DFT results

YSiTe3 (R-3), (0001) surface / r²SCAN+rVV10 / semilocal IP: 5.97 eV / semilocal EA: 4.71 eV
Ni₄MnRe₂As₄TeO₂₆(0001) (P3, #143) / r²SCAN+U+rVV10 / semilocal IP: 9.24 eV / semilocal EA: 6.73 eV
NaAlTe₂(100) (Pna2₁, #33), against: water / r²SCAN+rVV10 / semilocal IP: 6.05 eV / semilocal EA: 3.31 eV
Ti₂TaFe₆AlSi₂(010) (Immm, #71) / r²SCAN+rVV10 / semilocal IP: 4.63 eV / semilocal EA: 3.87 eV